Simulation summary

According to r2SCAN+rVV10, a full inhibitor layer of butanethiol (bound by BuSH + OH* → C4H9S* + H2O) on hydroxylated m-ZrO₂(1̄11) with 4.5 × 10¹⁴ bridging OH/cm² (1.33 nm² supercell, coverage of 3.0 molecules/nm²) has a mean S–Zr bond distance between adsorbate and surface of 2.69 Å, a mean fragment charge (Bader) for the largest adsorbed piece of a molecule of -0.59 e and a change in cell dipole moment relative to the uninhibited surface, positive with the positive end outward of -0.23 e Å.